DFT results

With PBEsol, we obtain for CsBeF3 (cesium beryllium fluoride) [P212121] a θD^el of 181.6 K. With EAM (force field), we obtain for Co2Ag5Al intermetallic [P4mm] a θD^el of 286.7 K. Calculations on Mg2PbSe2Te [Cmc21] with PBEsol yield a θD^el of 135.9 K. Calculations on RbSc5Se8 [C2/m] with PET-OMat-S (machine-learned potential) yield a θD^el of 256.1 K. Calculations on Zn2SnPbAs2Sb2 [C2] with SevenNet-0 (machine-learned potential) (remark: doubtful: it relaxed to a cell whose proportions differ from the given one's by over 8%) yield a θD^el of 144.0 K. With MACE-MPA-0 (machine-learned potential), we obtain for Ga3AlBAs5 [Cm] a θD^el of 322.8 K. Calculations on Fr3YLu2S6 (francium yttrium lutetium sulfide) [C2/m] with HSE06 yield a θD^el of 226.7 K. With PET-MAD-S 1.6 (machine-learned potential), we obtain for FrKScAgCl6 [F-43m] a θD^el of 209.0 K. Calculations on TiNbCo2Cu intermetallic [Pmc21] with PET-OMat-S (machine-learned potential) yield a θD^el of 365.7 K. Calculations on Ag2ZnSiSe2Te2 [Fmm2] with PET-OMAD-S (machine-learned potential) yield a θD^el of 187.9 K. Calculations on CaZn2AlSn intermetallic [F222] with MACE-MPA-0 (machine-learned potential) yield a θD^el of 282.9 K. Calculations on MgNbZn2 [P4/mmm] with PBEsol yield a θD^el of 381.0 K.